First-principles data

gas-phase reaction BH2(OtBu) → BH(OtBu) + H by ωB97M(2)//PBE0-D3(BJ) (remark: not checked against measurements) => bond dissociation enthalpy at 298 K 432.4 kJ/mol
InGaZnO4 in the amorphous state, Zn atom (bonded to 4 O; 2.39 Å from the defect) at interstitial H (charge +1; as a hydroxyl; nearest metals Zn at 2.2 Å, Zn at 2.4 Å, In at 2.5 Å, Ga at 2.7 Å and Ga at 2.8 Å) by r²SCAN (remark: such values missed their lab check; a learned potential made the glass) => quadrupole coupling C_Q of ⁶⁷Zn 31.0 MHz, field-gradient asymmetry η 0.45
dangling bond on a Si atom with two Si-Ge bonds and one Si-Si bond near the interface of a HfO2/SiO2 gate stack on Si0.75Ge0.25(001) pseudomorphically strained to Si, 0.6 Å into the Si0.75Ge0.25 from interface 4, the lower (001) face of Si0.75Ge0.25 against SiO2, total charge 0, reaction: Si• + H2 → Si-H + H by r2SCAN + transition-state theory with a kT/h prefactor (remark: one path at one site in one model; the released atom ends up bonded, not free; an end point may not be fully relaxed; the same calculation in HSE06 missed its lab check) => log10 of the zero-point-corrected forward rate per second (at 125 °C) 2.3, log10 of the zero-point-corrected forward rate per second (at 400 °C) 6.9
polar orthorhombic (Pca21) HfO2 with Ce on 12.5% of the cation sites, (001) film at +2% biaxial strain, one quasi-random Hf28Ce4O64 cell by r2SCAN+rVV10 => density 9.736 g/cm³, effective polar phonon frequency 272 cm-1
Be-alloyed rock-salt MgO containing 4 Be in place of Mg per 16 formula units, one quasi-random cell, (111) film at -2% biaxial strain, space group P1, pseudocubic axes a ≤ b ≤ c, single domain at 0 K and fixed strain by LDA (remark: not checked against measurements; for one orientation of the dopants; r2SCAN+rVV10 misses the rise in permittivity seen in real (Be,Mg)O films) => permittivity between fields of ±1 MV/cm (normal to the film) 10.4, polarization induced by 1 MV/cm (normal to the film, in the stiffer sense) 0.83 μC/cm², energy density stored at 1 MV/cm (normal to the film, in the stiffer sense) 0.41 J/cm³
bare Ru(0001) surface, reaction [C6H17N2Si]* + Ru(tmm)(CO)3 → [C6H17N2Si]Ru(tmm)(CO)2* + CO (Ru(tmm)(CO)3 = tricarbonyl(trimethylenemethane)ruthenium) at a full inhibitor layer of bis(dimethylamino)dimethylsilane (bound by SiMe2(NMe2)2 → SiC6H17N2* + ½ H2; 1.9 per nm²), 1.57 nm² cell by rev-vdW-DF2//r2SCAN+rVV10 (remark: not checked against measurements; an unconfirmed saddle) => transition-state energy (relative to the separated reactants) 1.51 eV, activation barrier (from the adsorbed state) 1.91 eV
In-Ga-Zn oxide (amorphous, 3:1:2 metal atomic ratio), Ga atom (neighbours O at 1.83, 1.83 and 1.86 Å; nearest metal In at 2.78 Å; 1.79 Å from the defect) with the most spin in its sphere at an O vacancy (charge +1; the missing O was bonded to 1 In, 1 Ga and 2 Zn; nearest metals Ga at 1.8 Å, In at 2.0 Å, Zn at 2.6 Å, Zn at 2.8 Å and Zn at 2.9 Å) by HSE06 on r2SCAN geometries (remark: not checked against measurements; a learned potential made the glass; the structure isn't a minimum in HSE06; this method's Ga and In couplings were 30 to 70% too small in two measured radicals; the isotropic part lacks core polarization; this form is never the stable one in HSE06) => isotropic ⁶⁹Ga hyperfine coupling 1343 MHz, principal ⁶⁹Ga hyperfine value (smallest in size) 1275 MHz, principal ⁶⁹Ga hyperfine value (middle in size) 1277 MHz, principal ⁶⁹Ga hyperfine value (largest in size) 1476 MHz
surface site with coordination number 5 on α-AlF3(01-12), reaction Al* + F* + Ga(NMe2)3(g) → Al(NMe2)* + GaF(NMe2)2(g) at a top Al atom (originally bonded to 5 F), 1.92 nm² cell by RPBE//r2SCAN+rVV10 (remark: not checked against measurements; a state may be metastable) => reaction energy of the ligand's uptake 0.94 eV
reaction of Co(CH2CHCH2)(CO)3 with HCl to form CoCl(CO)3 and CH3CHCH2 in the gas phase by r2SCAN-D4//ωB97X-D3(BJ) (remark: the same calculation in ωB97M-V missed its lab check on transition metals' reaction enthalpies) => reaction enthalpy at 298 K -5.6 kJ/mol
alpha-Si3N4 [P31c], Ca on Si's site, on the 6c site with 4 N neighbours at a mean 1.74 Å by DD-RSH-CAM => highest stable charge 4 e, lowest stable charge -2 e
gas-phase reaction WCl(OiPr)5 → WCl(OiPr)4 + OiPr by a collision-limit estimate on PBE0-D3(BJ) (remark: not checked against measurements) => log10 of an upper bound on the high-pressure rate constant in s⁻¹ (200 °C) -13.2, log10 of an upper bound on the high-pressure rate constant in s⁻¹ (300 °C) -7.2, log10 of an upper bound on the high-pressure rate constant in s⁻¹ (400 °C) -3.0
CH3CHCH2* dissociation to CH3CHCH* + H* at the (111) surface of molybdenum by rev-vdW-DF2 (remark: not checked against measurements) => reaction energy (each species adsorbed separately) -0.12 eV
AlHF adsorbed on Rh(111) by RPBE//rev-vdW-DF2 (remark: the same calculation in rev-vdW-DF2 missed its lab check; a bond is so stretched that an adsorbate may be little more than its pieces) => formation energy (against Al(s) and HF(g)) -3.04 eV
alpha-Al2O3, carbon dopant on an oxygen site neighboring a nitrogen dopant on an oxygen site (C_O–N_O), charge +1, spin 1, about C1 symmetry, nucleus: Al with 5 O at 1.84 to 2.00 Å and 1 C at 2.14 Å, 2.14 Å from the atom with the most spin by r2SCAN on HSE06 geometries (remark: the ground state is unsure; the isotropic part lacks core polarization) => isotropic ²⁷Al hyperfine coupling a 55.7 MHz, axial ²⁷Al hyperfine coupling b (A∥ = a + 2b) 6.22 MHz
gaseous SiCl2(NEtMe)⁺, singlet, cation of: dichloro(ethylmethylamido)silicon by ωB97X-D3(BJ) => Hirshfeld charge on the Si atom 0.60 e, Hirshfeld charge on each Cl atom 0.08 e, Hirshfeld charge on the ethylmethylamido ligand 0.25 e
bare W(110) surface, reaction Hf(NMe2)4 → C8H23HfN4* + H* (by C-H scission; Hf(NMe2)4 = tetrakis(dimethylamido)hafnium) at a full inhibitor layer of butanethiol (bound by BuSH → C4H9* + S* + ½ H2; 2.7 per nm²), less one molecule per cell,, 1.48 nm² cell by r2SCAN+rVV10 (remark: an unconfirmed saddle) => reacting C-H distance at the transition state 1.55 Å, reacting H-W distance at the transition state 1.82 Å, reacting C-W distance at the transition state 2.55 Å